Calculated properties

According to HSEsol, C15 NbCr2 has a density of electronic states g(E) within roughly 0.4 eV on either side of the Fermi level of 0.664 states/eV per atom.
According to r2SCAN, a substitutional Ge impurity at the In site (GeIn) in tetragonal ordered LiIn0.5Al0.5Se2 in I-42m, no. 121 (site fraction 1/4) (remark: doubtful) has a total magnetization of the cell of 0.111 μ_B and a largest atomic spin magnetic moment of 0.021 μ_B.
At the PBEsol level, a neutral Mn vacancy (VMn) (site 1 of 2) in triclinic YMnGeO5 in P-1, no. 2 (vs. pure elements, 32 atoms/cell) shows an energy of formation of 4.34 eV.
At the LDA level, rhombohedral Co-Pt-Al compound CoPt2Al4 in R-3m, no. 166 shows a cell volume per atom of 14.3 A^3/atom.
At the r2SCAN level, tetragonal Pt-Pd-Ni compound PtPd3Ni4 (100) in I4/mmm, no. 139 (7.5 Å slab) shows a surface energy per unit area of 1.96 J m-2.
At the revTPSS level, a neutral O vacancy (VO) (site 3 of 6) in orthorhombic ordered Hf0.75Zr0.25O2 in Pmm2, no. 25 (vs. pure elements, 24 atoms/cell) (remark: doubtful: it includes the strain energy of another functional's geometry) shows an energy of formation of 6.16 eV.
At the PBEsol level, trigonal Co-Ag compound CoAg (10-10) in P-3m1, no. 164 (7.0 Å slab) shows a density of electronic states g(E) within roughly 0.2 eV on either side of the Fermi level of 0.920 states/eV per atom, a spin polarisation of the electronic states near the Fermi level of -65.46 % and a largest atomic spin magnetic moment of 1.828 μ_B.
According to HSE12, a (001) film of Pd4Au5 (about 12 Å thick ({100} on the underlying cubic axes), with Cu for the outermost Au) has a calculated band-gap energy of 0.00 eV.
At the LDA level, a neutral Mg-on-Y antisite (MgY) in D019 Mg3Y (supercell of 24 atoms) shows a density of electronic states g(E) within roughly 0.4 eV on either side of the Fermi level of 0.743 states/eV per atom.
At the PBEsol level, Zr4AuIn3 in P4/mmm (remark: without LO-TO splitting) shows a top zone-centre optical mode of 194 cm-1.
Experimentally, undoped K2Cu2GeS4 (monoclinic) has a band gap of 2.3 eV (single crystal). At the PBEsol level, Ca substituting for K (site 2 of 2) in K2Cu2GeS4 in P2/c (1 in 8) shows a calculated widest band gap in the vicinity of the Fermi level of 0.683 eV and a calculated E_LUMO − E_HOMO of 0.000 eV.
According to r2SCAN, a neutral Au vacancy (VAu) (site 2 of 2) in orthorhombic Mn-Au compound MnAu2 in Pnma, no. 62 (supercell of 24 atoms, under gold-rich conditions) has an energy of formation of 0.88 eV.
According to HSE06+D3(BJ), a 2D form of rhombohedral Zr3TaTe8 (zirconium tantalum telluride) in R-3m, no. 166 (1-layer) has a calculated band-gap energy of 0.00 eV.
According to MACE-MPA-0 (machine-learned potential), tetragonal Sr-Ag-Ga compound SrAg3Ga (100) in I4mm, no. 107 (4.7 Å slab) has a surface energy per unit area of 0.62 J m-2.
At the SOGGA level, a neutral P vacancy (VP) (next to 1 Ga and 3 In) in orthorhombic In5GaP6 (indium gallium phosphide) in C222, no. 21 (supercell of 24 atoms) (remark: doubtful) shows a total magnetization of the cell of 0.341 μ_B and a largest atomic spin magnetic moment of 0.048 μ_B.
At the r2SCAN level, trigonal Sr3Al3Ge2NbO14 in P321, no. 150 shows a strong-absorption onset (α = 10 μm⁻¹) of 4.494 eV, an optical reflectance for 589 nm light of 9.161 %, an index of refraction n for 589 nm light of 1.868, an extinction coefficient k at 589 nm of 0.000, an index of refraction n for 193 nm light of 1.954 and an extinction coefficient k at 193 nm of 0.550.
At the HSE12s level, rhombohedral Mg3Zn4S2Se5 in R3m, no. 160 shows a calculated widest band gap in the vicinity of the Fermi level of 2.804 eV and a calculated E_LUMO − E_HOMO of 2.804 eV.
At the r2SCAN level, a neutral Ni vacancy (12-fold site) in ZrNi5As in P4/mmm (28-atom cell, from the pure elements) shows an energy of formation of 1.40 eV.
At the PBEsol level, tetragonal Ti-Co-Bi compound Ti4CoBi2 (101) in I4/mcm, no. 140 (4.4 Å slab) shows an average distance from each atom to its closest neighbor of 2.443 Å, a distance between the top and bottom atomic planes of the slab of 3.872 Å and a minimum nearest-neighbour distance of 2.208 Å.
At the PBEsol level, trigonal Li-Sm-Bi compound Li3SmBi2 (10-10) in P-3m1, no. 164 (4.1 Å slab) shows a surface energy per unit area of 0.82 J m-2.
According to HISS, monoclinic Sr2SbSnP in P21/m, no. 11 has a calculated direct gap E_g,dir of 1.465 eV.
According to r2SCAN, monoclinic ordered CsRhSe0.5S1.5 in Cm, no. 8 has a formation energy from the elements of -0.87 eV per atom.
At the SCAN+rVV10 level, a neutral Te vacancy (VTe) (next to 1 Mo and 2 Zr) in a sheet of ZrMo2Se4Te2 (vs. pure elements, 27 atoms/cell) (remark: doubtful: it includes the strain energy of another functional's geometry) shows an energy of formation of 1.68 eV.
According to PBEsol, tetragonal Hf-Ru-Pd compound Hf3Ru2Pd (101) in P4/mmm, no. 123 (12.1 Å slab) has a density of electronic states g(E) within roughly 0.2 eV on either side of the Fermi level of 0.677 states/eV per atom.